According to r2SCAN+rVV10, w-CdS with a 180° domain wall on (31-40) (IDB* wall with one kink per 3.5 unit cells, moving by kink propagation, +3% biaxial strain in the basal plane) has an average cadmium bond length within a domain of 2.562 Å, a mean Cd bond length at the domain wall of 2.567 Å and an average Cd bond length at the saddle point of domain-wall motion of 2.576 Å.
According to r2SCAN+rVV10, IL-type (ilmenite) CdTiO3 (R-3, stress-free) (remark: not checked against measurements; the ilmenite-type cell's phonons weren't tested) has a mean cadmium–ligand distance of 2.283 Å, a Cd effective coordination number of 5.6, a mean titanium–ligand distance of 1.946 Å and a Ti effective coordination number of 5.5.